clean Si(001)-2×1 terminated by a monolayer of Sb, neutral Pb atom on Si's site, A = 2.36 nm² per surface cell / r2SCAN+rVV10 (remark: includes a rearrangement of the surface) / average Pb bond length to host neighbours, layer 3 (under a dimer row): 2.57 Å